{"formula": "Pb2HfSnO6", "sg": "I4mm", "xc": "mBJ", "mh* (harmonic average over directions) [m_0]": 0.798}
{"formula": "Al4GeO8", "sg": "C2/m, monoclinic", "xc": "GGA-PBEsol", "mh* (harmonic average over directions) [m_0]": 4.201}
{"formula": "KBiSn2O6", "sg": "C2/m", "xc": "r2SCAN+D3(BJ)", "remark": "doubtful", "mh* (harmonic average over directions) [m_0]": 1.315}
{"formula": "Sr2SnS4", "sg": "Ama2, orthorhombic", "case": "+2% axial strain in the [100] direction", "xc": "GLLB-SC", "mh* (harmonic average over directions) [m_0]": 1.461}
{"formula": "Ga4PAsSb2", "sg": "I-4, tetragonal", "xc": "PBEsol+D3(BJ)", "mh* (harmonic average over directions) [m_0]": 0.104}
{"formula": "Al3GaSb2As2", "sg": "Cmm2", "case": "+3.6% biaxial strain in the (001) plane, other dimensions held", "xc": "GGA-PBE", "mh* (harmonic average over directions) [m_0]": 0.084}
{"formula": "Na2FeO3", "sg": "Cmc21, orthorhombic", "case": "+0.5% isotropic strain within the (001) plane", "xc": "LDA+U", "remark": "doubtful", "mh* (harmonic average over directions) [m_0]": 2.268}
{"formula": "Sr3O2Se", "sg": "I4/mmm, tetragonal", "xc": "GGA-PBEsol", "mh* (harmonic average over directions) [m_0]": 0.407}
{"formula": "Li2TaNbO6", "sg": "R3", "xc": "GLLB-SC", "mh* (harmonic average over directions) [m_0]": 2.483}
{"formula": "rutile SnO2", "xc": "revTPSS", "mh* (harmonic average over directions) [m_0]": 1.382}
{"formula": "ScTaO4", "sg": "P-4m2, tetragonal", "xc": "GGA-PBE", "mh* (harmonic average over directions) [m_0]": 1.308}
{"formula": "ZrSnS2Se2", "sg": "P3m1, trigonal", "case": "+2% [1-100] uniaxial strain, lateral dimensions fixed", "xc": "DFT-LDA", "remark": "doubtful: the gap is so narrow that the bands may be inverted", "mh* (harmonic average over directions) [m_0]": 0.491}
{"formula": "Zn3GaAlO6", "sg": "R3m, rhombohedral", "case": "-1.5% axial strain in the [0001] direction", "xc": "GGA-PBEsol", "mh* (harmonic average over directions) [m_0]": 1.061, "elastic strain energy [meV per atom]": 1.914, "uniaxial stress (+ tensile, − compressive) [GPa]": -3.563}
{"formula": "cubic SrSnO3", "case": "pressurized to 16 GPa", "xc": "r2SCAN+SOC", "remark": "doubtful", "mh* (harmonic average over directions) [m_0]": 0.960}
{"formula": "BiSb5Se3Te6", "case": "two-dimensional crystal, uniaxially strained by +1.5% along a shortest lattice vector, transverse dimensions unchanged", "xc": "GGA-PBEsol", "mh* (harmonic average over directions) [m_0]": 0.407, "elastic strain energy [meV per atom]": 1.392, "uniaxial stress (tension positive) [N/m]": 0.985}
{"formula": "TiSn2S5Se", "sg": "P3m1, trigonal", "case": "at the lattice parameters of HfSn2S5Se", "xc": "r2SCAN+D3(BJ)", "mh* (harmonic average over directions) [m_0]": 0.653}
{"formula": "Al3AsSb2", "sg": "P3m1, trigonal", "case": "-1% isotropic strain within the (10-10) plane", "xc": "GGA-PBE", "mh* (harmonic average over directions) [m_0]": 0.193}
{"formula": "ScInO3", "sg": "R32, rhombohedral", "xc": "DFT-LDA", "remark": "doubtful", "mh* (harmonic average over directions) [m_0]": 1.377}
{"formula": "Hf3SSe5", "sg": "R3, rhombohedral", "case": "+1% biaxial strain parallel to (0001), zero out-of-plane strain", "xc": "r2SCAN+D3(BJ)", "remark": "doubtful", "mh* (harmonic average over directions) [m_0]": 0.626}
{"formula": "MgGeN2", "sg": "P21/c, monoclinic", "case": "+1% isotropic strain within the (010) plane", "xc": "GGA-PBE", "remark": "doubtful", "mh* (harmonic average over directions) [m_0]": 0.880}
{"formula": "CdAs2O6", "sg": "P-31m, trigonal", "xc": "PBE+D3(BJ)", "remark": "doubtful", "mh* (harmonic average over directions) [m_0]": 2.690}
{"formula": "Ta2O5", "sg": "Cmmm, orthorhombic", "case": "-0.5% isotropic strain within the (010) plane", "xc": "GGA-PBEsol", "mh* (harmonic average over directions) [m_0]": 2.085, "elastic strain energy [meV per atom]": 1.131, "mean biaxial stress (tension positive) [GPa]": -2.697}
{"formula": "pyrochlore Y2Mn2O7", "xc": "GGA-PBEsol", "mh* (harmonic average over directions) [m_0]": 1.954, "maximum local spin moment [μ_B]": 2.775}
{"formula": "NaAsF6", "sg": "Fm-3m, cubic", "xc": "DFT-LDA", "remark": "doubtful", "mh* (harmonic average over directions) [m_0]": 4.578}
{"formula": "Sc3BN4", "sg": "Cmc21", "xc": "r²SCAN", "mh* (harmonic average over directions) [m_0]": 1.110}
{"formula": "Mg3ZnSi4N8", "sg": "P1, triclinic", "xc": "GGA-PBEsol", "mh* (harmonic average over directions) [m_0]": 1.206}
{"formula": "TiSi4C5", "sg": "P3m1, trigonal", "xc": "GGA-PBEsol", "mh* (harmonic average over directions) [m_0]": 0.748}
{"formula": "CoSbS", "sg": "P213, cubic", "case": "-2.4% biaxial strain parallel to (001), zero out-of-plane strain", "xc": "GGA-PBEsol", "mh* (harmonic average over directions) [m_0]": 0.442, "elastic strain energy [meV per atom]": 21.74, "mean biaxial stress (tension positive) [GPa]": -9.553}
{"formula": "Zr3N2O3", "sg": "Cmc21, orthorhombic", "xc": "GGA-PBEsol", "mh* (harmonic average over directions) [m_0]": 1.785}
{"formula": "Ag2BiGaO4", "sg": "P-3m1", "xc": "mBJ", "mh* (harmonic average over directions) [m_0]": 1.905}
{"formula": "BaPb2Sn3O9", "sg": "P4/mmm, tetragonal", "case": "+3% isotropic strain within the (001) plane", "xc": "GGA-PBE", "remark": "doubtful", "mh* (harmonic average over directions) [m_0]": 1.711, "elastic strain energy [meV per atom]": 19.97}
{"formula": "wurtzite MgTe", "case": "+1.5% biaxial strain parallel to (0001), zero out-of-plane strain", "xc": "rSCAN", "mh* (harmonic average over directions) [m_0]": 0.504}